First-principles data

Compound	Space group	Functional	Result
Mg₃AgAu₂	P4/mmm, No. 123	DFT (r2SCAN)	average Bader charge of Mg 1.60 e; average Bader charge of Ag -1.36 e; average Bader charge of Au -1.72 e
LaScNi₂Sn₂	P3̄m1, No. 164	DFT (r2SCAN)	average Bader charge of La 1.51 e; average Bader charge of Sc 1.53 e; average Bader charge of Ni -0.77 e; average Bader charge of Sn -0.75 e